Y₄TiSi₂O₉F₆ in Cmcm | r2SCAN | electrons per atom (filled shells, Y 4d): 1.0 | band centre from the valence band top (filled shells, Y 4d): -3.50 eV | electrons per atom (filled shells, Ti 3d): 1.9 | band centre from the valence band top (filled shells, Ti 3d): -3.39 eV | electrons per atom (filled shells, Si 3p): 0.9 | band centre from the valence band top (filled shells, Si 3p): -3.83 eV
Hf₄Zr₂Ga₃N₃ in C2/c | r2SCAN | electrons per atom (filled shells, Hf 5d): 2.7 | band centre from the Fermi level (filled shells, Hf 5d): -3.22 eV | electrons per atom (filled shells, Zr 4d): 2.8 | band centre from the Fermi level (filled shells, Zr 4d): -2.88 eV | electrons per atom (filled shells, Ga 4s): 1.2 | band centre from the Fermi level (filled shells, Ga 4s): -6.46 eV
TiVGeN in P-3m1 | r2SCAN | electrons per atom (filled shells, Ge 4p): 2.9 | band centre from the Fermi level (filled shells, Ge 4p): -3.77 eV | electrons per atom (filled shells, N 2p): 4.1 | band centre from the Fermi level (filled shells, N 2p): -6.09 eV
CsRb₂InCl₆ in P2₁/c | r2SCAN+rVV10 | electrons per atom (filled shells, Cs 5p): 6.0 | band centre from the valence band top (filled shells, Cs 5p): -6.07 eV | electrons per atom (filled shells, Rb 4p): 6.0 | band centre from the valence band top (filled shells, Rb 4p): -8.41 eV | electrons per atom (filled shells, In 5s): 0.8 | band centre from the valence band top (filled shells, In 5s): -5.61 eV
Zr4NS5 in C2/m | r2SCAN | electrons per atom (filled shells, Zr 4d): 2.5 | band centre from the Fermi level (filled shells, Zr 4d): -3.46 eV | electrons per atom (filled shells, N 2p): 4.1 | band centre from the Fermi level (filled shells, N 2p): -5.04 eV | electrons per atom (filled shells, S 3p): 4.5 | band centre from the Fermi level (filled shells, S 3p): -3.60 eV
Mg₈Pd₂In in C2/m | r2SCAN | electrons per atom (filled shells, Pd 4d): 9.7 | band centre from the Fermi level (filled shells, Pd 4d): -3.33 eV | electrons per atom (filled shells, In 5s): 1.7 | band centre from the Fermi level (filled shells, In 5s): -5.78 eV | electrons per atom (filled shells, In 5p): 3.8 | band centre from the Fermi level (filled shells, In 5p): -2.43 eV
C₁₁H₁₂ClN in P2₁ | r2SCAN+rVV10 | electrons per atom (filled shells, Cl 3p): 5.7 | band centre from the valence band top (filled shells, Cl 3p): -1.58 eV
Hf₃NiIr₂Al₃ in P-62m | r2SCAN | electrons per atom (filled shells, Hf 5d): 3.0 | band centre from the Fermi level (filled shells, Hf 5d): -2.89 eV | electrons per atom (filled shells, Ni 3d): 8.9 | band centre from the Fermi level (filled shells, Ni 3d): -2.25 eV | electrons per atom (filled shells, Ir 5d): 7.9 | band centre from the Fermi level (filled shells, Ir 5d): -3.37 eV